r²SCAN gives YbNiH3 in Pm-3m a ρ<sub>calc</sub> of 9.20 g/cm^3, an atomisation energy per atom of 3.28 eV atom⁻¹ and a total density of states (TDOS) at E<sub>F</sub> of 0.43 per eV per atom.
r²SCAN gives PaLaRa<sub>2</sub>O<sub>6</sub> in C2/m a ρ<sub>calc</sub> of 8.24 g/cm^3, an energy relative to competing phases of -81 meV atom⁻¹ and an atomisation energy per atom of 6.54 eV atom⁻¹.
r2SCAN+D3 gives ZrSrSe<sub>3</sub> in Pnma a ρ<sub>calc</sub> of 5.38 g/cm^3 and an energy relative to competing phases of 0 meV atom⁻¹.
r²SCAN predicts that Zn<sub>4</sub>NaSb<sub>3</sub> in P6<sub>3</sub>/mmc has a ρ<sub>calc</sub> of 5.44 g/cm^3, an energy relative to competing phases of 7 meV atom⁻¹, an atomisation energy per atom of 2.01 eV atom⁻¹ and a total density of states (TDOS) at E<sub>F</sub> of 0.041 per eV per atom.
r2SCAN+rVV10 predicts that FeCs<sub>3</sub>O<sub>3</sub> in Amm2 has a ρ<sub>calc</sub> of 4.92 g/cm^3 and an atomisation energy per atom of 3.78 eV atom⁻¹.
r²SCAN predicts that EuCO3 in R3m has a ρ<sub>calc</sub> of 5.56 g/cm^3 and an atomisation energy per atom of 6.03 eV atom⁻¹.
r2SCAN+rVV10 predicts that HgPt2I6 in P1 has a ρ<sub>calc</sub> of 7.40 g/cm^3 and an atomisation energy per atom of 2.59 eV atom⁻¹.
GGA-PBE gives VZnRbO<sub>4</sub> in P6<sub>3</sub> a ρ<sub>calc</sub> of 3.48 g/cm^3 and an atomisation energy per atom of 4.95 eV atom⁻¹.
GGA-PBE gives GaIrMn in P3m1 a ρ<sub>calc</sub> of 12.70 g/cm^3, an energy relative to competing phases of 73 meV atom⁻¹, an atomisation energy per atom of 4.89 eV atom⁻¹ and a total density of states (TDOS) at E<sub>F</sub> of 0.84 per eV per atom.
r2SCAN+rVV10 gives ThRb<sub>2</sub>I<sub>4</sub>Cl<sub>2</sub> in I4/mmm a ρ<sub>calc</sub> of 4.40 g/cm^3 and an atomisation energy per atom of 3.69 eV atom⁻¹.
In experiments on FeP4 (monoclinic, P21/c), the density is 4.13 g/cm³ (298 K, X-ray density). r²SCAN predicts that beta-FeP4 in C2/c has a ρ<sub>calc</sub> of 4.12 g/cm^3, an energy relative to competing phases of -69 meV atom⁻¹ and an atomisation energy per atom of 3.99 eV atom⁻¹.
rev-vdW-DF2 gives GeICl<sub>2</sub> in C2/m a ρ<sub>calc</sub> of 3.15 g/cm^3 and an energy relative to competing phases of 66 meV atom⁻¹.
r²SCAN predicts that Fe<sub>3</sub>CuNa<sub>2</sub>O<sub>8</sub> in P1 has a ρ<sub>calc</sub> of 4.19 g/cm^3 and an atomisation energy per atom of 4.48 eV atom⁻¹.
r²SCAN gives Lu2NbO5(OH) in Pc a ρ<sub>calc</sub> of 8.04 g/cm^3, an energy relative to competing phases of 45 meV atom⁻¹ and an atomisation energy per atom of 6.59 eV atom⁻¹.
r2SCAN+rVV10 predicts that TaInS<sub>2</sub> in P3m1 has a ρ<sub>calc</sub> of 6.01 g/cm^3, an energy relative to competing phases of 117 meV atom⁻¹, an atomisation energy per atom of 5.19 eV atom⁻¹ and a total density of states (TDOS) at E<sub>F</sub> of 0.35 per eV per atom.
r²SCAN gives CoCeSi in Pnma a ρ<sub>calc</sub> of 7.46 g/cm^3, an atomisation energy per atom of 5.07 eV atom⁻¹ and a total density of states (TDOS) at E<sub>F</sub> of 0.605 per eV per atom.
r²SCAN gives Ba2BeSi2O7 in P-421m a ρ<sub>calc</sub> of 4.50 g/cm^3, an energy relative to competing phases of 57 meV atom⁻¹ and an atomisation energy per atom of 6.24 eV atom⁻¹.
When ZnLiSb (GaGeLi type, P63mc) is measured, the density is 5.222 g/cm³. r²SCAN gives cubic ZnLiSb a ρ<sub>calc</sub> of 5.05 g/cm^3, an energy relative to competing phases of 10 meV atom⁻¹ and an atomisation energy per atom of 2.31 eV atom⁻¹.
r²SCAN gives LuMoO4Cl in P-1 a ρ<sub>calc</sub> of 5.25 g/cm^3, an energy relative to competing phases of -19 meV atom⁻¹ and an atomisation energy per atom of 5.93 eV atom⁻¹.
GGA-PBE gives FeGd<sub>3</sub>O<sub>6</sub> in Cmc2<sub>1</sub> a ρ<sub>calc</sub> of 7.34 g/cm^3, an energy relative to competing phases of -12 meV atom⁻¹ and an atomisation energy per atom of 6.40 eV atom⁻¹.
r²SCAN predicts that Co<sub>5</sub>V<sub>6</sub>Ge<sub>5</sub> in I-4 has a ρ<sub>calc</sub> of 7.45 g/cm^3, an energy relative to competing phases of 54 meV atom⁻¹, an atomisation energy per atom of 4.74 eV atom⁻¹ and a total density of states (TDOS) at E<sub>F</sub> of 0.37 per eV per atom.
r2SCAN+rVV10 predicts that SnGa<sub>2</sub>Mn<sub>4</sub>Ti in I4/mmm has a ρ<sub>calc</sub> of 7.13 g/cm^3, an atomisation energy per atom of 3.73 eV atom⁻¹ and a total density of states (TDOS) at E<sub>F</sub> of 0.22 per eV per atom.
GGA-PBE gives Ag<sub>2</sub>Cs<sub>12</sub>S<sub>5</sub> in Imm2 a ρ<sub>calc</sub> of 3.23 g/cm^3, an energy relative to competing phases of 42 meV atom⁻¹ and an atomisation energy per atom of 2.29 eV atom⁻¹.
r²SCAN gives B2 CuPd a ρ<sub>calc</sub> of 10.67 g/cm^3, an energy relative to competing phases of -28 meV atom⁻¹, an atomisation energy per atom of 4.12 eV atom⁻¹ and a total density of states (TDOS) at E<sub>F</sub> of 0.55 per eV per atom.
r2SCAN+rVV10 gives Cd<sub>4</sub>RbAs<sub>3</sub> in R-3m a ρ<sub>calc</sub> of 5.90 g/cm^3, an atomisation energy per atom of 2.25 eV atom⁻¹ and a total density of states (TDOS) at E<sub>F</sub> of 0.01 per eV per atom.
r²SCAN predicts that Cu<sub>2</sub>Sr<sub>11</sub>S<sub>7</sub> in R3m (no spin) has a ρ<sub>calc</sub> of 3.50 g/cm^3, an atomisation energy per atom of 4.13 eV atom⁻¹ and a total density of states (TDOS) at E<sub>F</sub> of 0.264 per eV per atom.
r2SCAN+rVV10 predicts that SnZrS<sub>4</sub> in P-3m1 has a ρ<sub>calc</sub> of 4.09 g/cm^3 and an atomisation energy per atom of 4.78 eV atom⁻¹.
r²SCAN predicts that U<sub>2</sub>O<sub>11</sub>As<sub>2</sub> in I4/mmm (no spin) has a ρ<sub>calc</sub> of 4.41 g/cm^3 and an atomisation energy per atom of 5.51 eV atom⁻¹.
r2SCAN+U gives Mo<sub>2</sub>ZnO<sub>4</sub> in Fd-3m a ρ<sub>calc</sub> of 6.34 g/cm^3 and an energy relative to competing phases of -16 meV atom⁻¹.
GGA-PBEsol predicts that FeVTe in F-43m has a ρ<sub>calc</sub> of 8.22 g/cm^3 and a total density of states (TDOS) at E<sub>F</sub> of 0.76 per eV per atom.
GGA-PBE gives Cs2NaTiCl6 in Fm-3m a ρ<sub>calc</sub> of 3.09 g/cm^3, an energy relative to competing phases of 4 meV atom⁻¹ and an atomisation energy per atom of 3.53 eV atom⁻¹.
Measurements on ZrGeTe (tetragonal, P4/nmm) find a density of 7.51 g/cm³ (directly measured, not X-ray). GGA-PBE predicts that ZrGeTe in P4/nmm (no spin) has a ρ<sub>calc</sub> of 7.03 g/cm^3, an atomisation energy per atom of 4.91 eV atom⁻¹ and a total density of states (TDOS) at E<sub>F</sub> of 0.15 per eV per atom.